First-principles data

Formula & System & Functional & Remark & Result \\
\hline
alpha-cristobalite SiO2 (101) surface carrying 4.9 × 10¹⁴ single silanols/cm² & band of the C-C stretch of CH3 bonded to C (mixed with the wag of CH2 bonded to C and Si; one mode per cell) at the reacting site after the step O-H* + Si(nPr)Cl3 → O-Si(nPr)Cl2* + HCl, 1.6 nm² cell & r2SCAN+rVV10 & the product may have lower forms & mean length of the bonds involved in the stretch 1.523 angstrom; interatomic force constant along the bond axis, from the Cartesian Hessian 18.4 eV/Å²; contribution of the assigned motion to the band 57 % \\
non-crystalline InGaZnO4 formed by cooling at 3 kelvin per picosecond & Ga atom (neighbours O at 1.91, 1.92, 2.01 and 2.03 Å; H at 1.61 Å; nearest metal Ga at 2.93 Å; 1.61 Å from the defect) at an O vacancy holding two H (charge +2; as one H on metal and a hydroxyl; the missing O was bonded to 3 Ga; nearest metals Ga at 1.6 Å, Ga at 2.1 Å, Ga at 2.7 Å, Ga at 2.9 Å and In at 3.4 Å) & LAK ΔSCF on r2SCAN geometries & not checked against measurements; a learned potential made the glass; includes a lasting rearrangement of the glass; without the cell's charged background, about 0.2 eV higher per unit of positive charge & ΔE_B(Ga 2p) with respect to the pristine-film Ga average 0.12 eV \\